Simulation summary

Task: estimate the r2SCAN on r2SCAN+rVV10 geometries result for reacted PCl3 (split into P (on Co and Si), 2 × Cl (on Si) and Cl (on Co and Si)) on pristine CoSi2(111) terminated by a complete Si–Co–Si triple layer (at a coverage of 0.91/nm²) (remark: other products may be lower).
Answer: work function with the adsorbate 5.29 eV

Task: estimate the r2SCAN on r2SCAN+rVV10 geometries result for intact adsorbed Cr(CO)6 on bare NiSi(010), in the setting Pnma, whose b is the shortest axis (coverage 0.89 per nm²) (remark: the thin slab distorts; the surface is metastable, as it has a lower form; at best metastable, as a reacted form is lower).
Answer: work function with the adsorbate 5.25 eV

Q: What does r2SCAN on r2SCAN+rVV10 geometries give for intact adsorbed SiH3(NiPr2) on Ir(111) (clean surface) (at a coverage of 0.98/nm²) (remark: at best metastable, as a reacted form is lower)?
A: The work function with the adsorbate is 5.17 eV.

Q: What does r2SCAN on r2SCAN+rVV10 geometries give for intact adsorbed SiF4 on clean, distorted cubic TaN(100) surface (at a coverage of 0.65/nm²) (remark: the thin slab distorts; the surface is metastable, as it has a lower form; partly dissociated, with a bond stretched by over 18%)?
A: The work function with the adsorbate is 4.06 eV.